First-principles data

Ti3Nb3Al2C4 [#156], (0001) biaxial strain, ε = +1.5% | PBE | computed band gap: 0.0 eV
MnCl2 [#12], (001) biaxial strain, ε = -2.4% | HSE06 | computed band gap: 4.8 eV
SnSiGe2 [#160] | WC | computed band gap: 0.0 eV
BaSrTi2O6 [#160] | r2SCAN0 | computed band gap: 4.6 eV; vs experimental value: Ba0.5Sr0.5TiO3 (alloy, Pm-3m): optical gap = 3.05 eV (film, spin-coated at 5500 rpm on Si(100), annealed 850 C, reflectance Tauc plot)
Li3CrS4 [#215] | PBEsol | computed band gap: 0.0 eV
wurtzite AgBr [P63mc] | HSE06@PBE | computed band gap: 2.3 eV; vs experimental value: AgBr (Fm-3m): band gap = 2.68 eV
ZrTi2N3 [I4/mmm] | LAK | computed band gap: 0.0 eV
Mg2PI [#156], in the unit cell of Mg2PBr | HSE06 | computed band gap: 2.9 eV
Y5Al3N8 [C2/m] | HSEsol | computed band gap: 2.0 eV
MnNb2O6 [#136] | HSE06 | computed band gap: 1.8 eV
Zn3S2Se [#156], under 3 GPa | GW (G0W0 from PBEsol) | computed band gap: 2.7 eV
ScCdInO4 [R3m], -1% biaxial strain in the (11-20) plane | PBEsol | computed band gap: 1.3 eV
Cd4Hg2SeS5 [#156] | PBE | computed band gap: 0.2 eV
inverse spinel Mg2SnO4 [#74] | HSE06@PBE | computed band gap: 4.2 eV
PbSi4CGe4 [#160], under 6 GPa | PBE+rVV10L | computed band gap: 0.0 eV
K2CoPtF6 [#123] | r2SCAN | computed band gap: 0.0 eV
YbZrWO6 [#99] | LDA | computed band gap: 0.0 eV
Ti2N2FBr, 2D slab, in-plane strain: +1.5%, biaxial | PBEsol | computed band gap: 0.5 eV
InB2N3 [#42] | PBE0@PBE | computed band gap: 3.9 eV
Ga2AlN2As [#156] | WC | computed band gap: 0.0 eV
PtS2 [#164] | optB88-vdW (remark: doubtful: it relaxed to a cell whose proportions differ from the given one's by over 8%) | computed band gap: 0.5 eV; vs experimental value: band gap = 0.95 eV
Fe3GeS4O [#187] | PBEsol | computed band gap: 0.0 eV
Ge2STe [#8] | PBE0@PBE | computed band gap: 1.2 eV
PdNi3Ge4 [Pm], at 15 GPa | LDA | computed band gap: 0.0 eV
Mg3ZnS2Se2 [#139] | RPBE | computed band gap: 0.3 eV
rhombohedral Bi2Se3 [R-3m] | PBE0 | computed band gap: 1.1 eV; vs experimental value: band gap = 0.3 eV (298 K)
cubic PbTiO3 | mBJ | computed band gap: 2.3 eV
Cs2DyCuCl6 [#225] | PBEsol | computed band gap: 0.0 eV
MgSiN2 [P3m1] | PBEsol | computed band gap: 1.5 eV; vs experimental value: MgSiN2 (Pna21): band gap = 5.6 eV (X-ray emission and absorption)
Ba2SI2 [#72], uniaxial strain ε = -3% along [010] | HSE06@PBE | computed band gap: 3.8 eV
Na2ClBr [#166] | PBEsol | computed band gap: 4.2 eV
K2PtCl6-type K2TiCl6 | LDA | computed band gap: 1.9 eV